Simulation summary

bare C54-TiSi2(001), surface Ti atom (bonded to 7 Si, and to N of the adsorbate; 0.3 Å above the adsorbate-free surface's top heavy atom) beside intact adsorbed W(NtBu)2(NMe2)2, coverage 0.64 per nm² by r2SCAN+rVV10 (remark: the thin slab distorts; the surface is metastable, as it has a lower form; partly dissociated, with a bond stretched by over 18%; a bond of the surface opens) -> shortest Ti–Si bond length 2.68 Å, d_max(Ti–Si) 2.99 Å, length of the Ti-N bond to the adsorbed species 1.90 Å